HSE06 hybrid DFT predicts that a Zn atom (bonded to 1 N at 1.90 Å and 3 O at 1.96 to 2.18 Å; bonded to the added N; 0.1 Å into the amorphous Al2O3 from the interface) at an O vacancy with 2 N in place of 2 O beside it (charge 0; 0.7 Å into the amorphous Al2O3 from the interface) in a stack of all-amorphous Al$_2$O$_3$-on-InGaZn$_4$O$_7$ stack (remark: one small model of the interface; includes a wider rearrangement of the stack; atoms move off their sites) has an intrinsic-atomic-orbital (IAO) charge of Zn (ground state) of 1.49 e.